Calculated properties

DFT-PBEsol predicts that tetragonal NbPtSi [P4/nmm, tetragonal] has a resistivity at 300 K of 31.9 μΩ cm.

AM05 gives tetragonal SnPb5C2 [I-4, tetragonal] a theoretical band gap of 0.00 eV.

DFT-HSE06 gives cubic KBaP [F-43m, cubic] a theoretical band gap of 1.78 eV.

DFT-HSE06 predicts that BaNi2P2 [I4/mmm] (+1.2% biaxial strain in the (001) plane) has a lowest optical phonon at the zone centre (negative if imaginary) of -80.60 cm⁻¹.